Simulation summary

Formula, Case, Method, Remark, Zn 2p3/2 binding energy shift relative to the substrate peak [eV]
wurtzite ZnO(10-10) face after fluorination to 11.9 F atoms per nm², "surface Zn atom (bonded to O and F, and to C of the adsorbate; 0.1 Å below the adsorbate-free surface's top heavy atom) beside reacted InMe3 (split into C2H6In (on F and O) and CH3 (on Zn)), coverage = 0.75/nm2", HSE06 ΔSCF on r2SCAN+rVV10 geometries, "its lab check passed, but had no case like this; the surface is metastable, as it has a lower form; other products may be lower", 0.57